Simulation summary

CuLuO₂ (space group P6₃/mmc), -1.5% (10-10) biaxial strain, out-of-plane dimension fixed / r2SCAN+D3(BJ)-ATM / softest optical mode frequency at q = 0 (negative if unstable): 17.52 1/cm / relative permittivity εr (electronic contribution, averaged over directions): 4.899 / orientationally averaged refractive index in the long-wavelength limit: 2.213